formula & system & method & remark & intensity-weighted average harmonic wavenumber [cm-1] \\
\hline
(10-10) surface of α-quartz SiO2 bearing 7.6 vicinal silanols per nm² & band of the Si-O stretch of OH bonded to Si (the lower in wavenumber of 2 such; 5 modes per cell), 1.3 nm² surface cell & rev-vdW-DF2 & such values missed their lab check in r2SCAN+rVV10 & 869 \\